Task: estimate the harmonic transition-state theory on rev-vdW-DF2 result for the reaction Ru(C6H6)(chd)* → Ru(cyclo[CCHCHCHCHCH])(chd)* + H* on Ru(10-15) precovered with 11.8 H per nm² (1.69 nm² cell, chd: 1,3-cyclohexadiene) (remark: this method missed its lab check on clean surfaces' barriers; may be too fast, as any rise to the separated fragments isn't counted).
Answer: log10 of the unblocked reaction probability per gas-surface encounter at 300 °C (no blocking by the layer) 0.0

Q: What does harmonic transition-state theory on rev-vdW-DF2 give for adsorbed (CH3)2NNH2 splitting into adsorbed N(CH3)2 and NH2 on Mo(110) predosed with 1.7 PhEt per nm² (1.75 nm² cell, PhEt: ethylbenzene) (remark: this method missed its lab check on clean surfaces' barriers; the search may have missed a lower arrangement of the layer; any barrier to entering the layer is left out; may be too fast, as any rise to the separated fragments isn't counted)?
A: The log10 of the unblocked reaction probability per gas-surface encounter at 300 °C (no blocking by the layer) is 0.0.

Q: What does harmonic transition-state theory on r2SCAN+rVV10//rev-vdW-DF2 give for the reaction Rh(C2H4)2(Cp)* → Rh(cyclo[CCHCHCHCH])(C2H4)2* + H* on Rh(211) precovered with 1.7 (Cp) per nm² (1.78 nm² cell) (remark: the same calculation in rev-vdW-DF2 missed its lab check on clean surfaces' barriers; the layer rearranges into a higher form than its reference, and a lower one may exist; the search may have missed a lower arrangement of the layer; the slab's lower magnetic state isn't used; may be too fast, as any rise to the separated fragments isn't counted)?
A: The log10 of the unblocked reaction probability per gas-surface encounter at 300 °C (no blocking by the layer) is 0.0.